Simulation summary

According to HSE06+D3(BJ), a 2D slab of Cu₂Te₃Ti (space group P2₁/m, monoclinic) (1L) has a valence band maximum below the vacuum level of 4.72 eV.

According to HSE06, a neutral Ti-on-Nb antisite (next to 2 Cu, 8 Nb and 4 Ti) in TiNb2Cu (space group P4mm) (32-atom cell, from the pure elements) (remark: doubtful: it includes the strain energy of another functional's geometry) has an E_f of 0.27 eV.

At the HSE06 level, a neutral missing germanium atom (v_{Ge}) (site 1 of 2) in ordered Sn₀.₂₅Ge₀.₇₅O₂ (space group P2/m, monoclinic) (supercell size: 48 atoms, reference: pure elements) (remark: doubtful: it includes the strain energy of another functional's geometry) shows an E_f of 13.07 eV.

According to r²SCAN, a (100) slab of As₄Ga₄InSb (space group Imm2, orthorhombic) (t_film = 4.1 Å) has an E_vac − E_CBM of 3.83 eV.

According to Stillinger-Weber (force field), CdZn2SSe2 (space group I-4m2) has a V/N of 23.4 A^3/atom.

According to r²SCAN+D3(BJ), a neutral Ti interstitial in Zr2TiGeO8 (space group C222) (48-atom cell, from the pure elements) has an E_f of 0.48 eV.

According to r²SCAN, Ag₂IrZn₆ (space group C2/m, monoclinic) has a V/N of 14.5 A^3/atom.

At the PBEsol level, a (100) slab of ordered CdS₀.₆Se₀.₄ (space group Immm, orthorhombic) (t_film = 7.7 Å) shows a surface energy γ of 0.59 J/m².